Simulation summary

With PBEsol+U+V, we obtain for KFeO2 [P212121] (element: Fe) a mean U by linear response of 6.40 eV, a mean V to the ligands by linear response of 1.60 eV and a d share of the valence-band top by PBEsol+U+V of 13 %.
With PBEsol+U+V, we obtain for Cs2CoO3 [Cmcm] (element: Co) a mean U by linear response of 7.30 eV, a mean V to the ligands by linear response of 1.81 eV and a d share of the valence-band top by PBEsol+U+V of 6 %.
With PBEsol+U+V, we obtain for CsNiO2 [I-42d] (element: Ni) a mean U by linear response of 8.05 eV, a mean V to the ligands by linear response of 1.84 eV and a d share of the valence-band top by PBEsol+U+V of 9 %.
With PBEsol+U+V, we obtain for VOF2 [P4/nmm] (element: V) a mean U by linear response of 6.20 eV, a mean V to the ligands by linear response of 1.48 eV and a d share of the valence-band top by PBEsol+U+V of 55 %.
With PBEsol+U+V, we obtain for SrMnCl4 [I41/a] (element: Mn) a mean U by linear response of 4.94 eV, a mean V to the ligands by linear response of 0.18 eV and a d share of the valence-band top by PBEsol+U+V of 8 %.
Calculations on CuNi4O5 [C2/m] (element: Ni) with PBEsol+U+V yield a mean U by linear response of 7.70 eV, a mean V to the ligands by linear response of 0.77 eV and a d share of the valence-band top by PBEsol+U+V of 14 %.
With PBEsol+U+V, we obtain for CoFe2Se4 [Pban] (element: Fe) a mean U by linear response of 5.62 eV, a mean V to the ligands by linear response of 0.46 eV and a d share of the valence-band top by PBEsol+U+V of 8 %.
Calculations on Mn3O4 [R-3m] (element: Mn) with PBEsol+U+V yield a mean U by linear response of 6.91 eV, a mean V to the ligands by linear response of 1.06 eV and a d share of the valence-band top by PBEsol+U+V of 30 %.
Calculations on NiFe2TiO6 [R3] (element: Fe) with PBEsol+U+V yield a mean U by linear response of 6.02 eV, a mean V to the ligands by linear response of 1.01 eV and a d share of the valence-band top by PBEsol+U+V of 15 %.
With PBEsol+U+V, we obtain for BaCrSi2O6 [P4/mmm] (element: Cr) a mean U by linear response of 6.80 eV, a mean V to the ligands by linear response of 1.10 eV and a d share of the valence-band top by PBEsol+U+V of 24 %.
With PBEsol+U+V, we obtain for V2O5 [Cc] (element: V) a mean U by linear response of 7.13 eV, a mean V to the ligands by linear response of 1.69 eV and a d share of the valence-band top by PBEsol+U+V of 2 %.
Calculations on Ba2La2Cu2ZnSiO10 [Fmm2] (element: Cu) with PBEsol+U+V yield a mean U by linear response of 9.69 eV, a mean V to the ligands by linear response of 1.02 eV and a d share of the valence-band top by PBEsol+U+V of 7 %.
With PBEsol+U+V, we obtain for Co3(PO4)2(OH)2 [P-1] (element: Co) a mean U by linear response of 7.91 eV, a mean V to the ligands by linear response of 1.16 eV and a d share of the valence-band top by PBEsol+U+V of 9 %.
Calculations on Li5Ti3O8 [F222] (element: Ti) with PBEsol+U+V yield a mean U by linear response of 5.68 eV, a mean V to the ligands by linear response of 1.10 eV and a d share of the valence-band top by PBEsol+U+V of 73 %.
With PBEsol+U+V, we obtain for Ca2FeO4 [Pbca] (element: Fe) a mean U by linear response of 7.63 eV, a mean V to the ligands by linear response of 1.67 eV and a d share of the valence-band top by PBEsol+U+V of 15 %.
Calculations on zinc-blende MnS (element: Mn) with PBEsol+U+V yield a mean U by linear response of 6.09 eV, a mean V to the ligands by linear response of 0.39 eV and a d share of the valence-band top by PBEsol+U+V of 20 %.
With PBEsol+U+V, we obtain for W2MoO6 [P42/mnm] (element: W) a mean U by linear response of 4.29 eV, a mean V to the ligands by linear response of 1.12 eV and a d share of the valence-band top by PBEsol+U+V of 64 %.
Calculations on LiNi2CrO4 [P-1] (element: Ni) with PBEsol+U+V yield a mean U by linear response of 7.57 eV, a mean V to the ligands by linear response of 0.72 eV and a d share of the valence-band top by PBEsol+U+V of 17 %.
Calculations on NaMnAs [P4/nmm] (element: Mn) with PBEsol+U+V yield a mean U by linear response of 5.40 eV, a mean V to the ligands by linear response of 0.26 eV and a d share of the valence-band top by PBEsol+U+V of 23 %.
With PBEsol+U+V, we obtain for La2NiO4 [Cmce] (element: Ni) a mean U by linear response of 8.11 eV, a mean V to the ligands by linear response of 0.76 eV and a d share of the valence-band top by PBEsol+U+V of 16 %.
With PBEsol+U+V, we obtain for CoFeO(PO4) [C2/c] (element: Co) a mean U by linear response of 7.99 eV, a mean V to the ligands by linear response of 1.10 eV and a d share of the valence-band top by PBEsol+U+V of 14 %.
Calculations on NiF3 [C2/c] (element: Ni) with PBEsol+U+V yield a mean U by linear response of 9.68 eV, a mean V to the ligands by linear response of 1.62 eV and a d share of the valence-band top by PBEsol+U+V of 8 %.
With PBEsol+U+V, we obtain for layered LiCrO2 [R-3m] (element: Cr) a mean U by linear response of 6.19 eV, a mean V to the ligands by linear response of 0.93 eV and a d share of the valence-band top by PBEsol+U+V of 23 %.
With PBEsol+U+V, we obtain for Rb2CoF6 [Fm-3m] (element: Co) a mean U by linear response of 6.31 eV, a mean V to the ligands by linear response of 1.43 eV and a d share of the valence-band top by PBEsol+U+V of 9 %.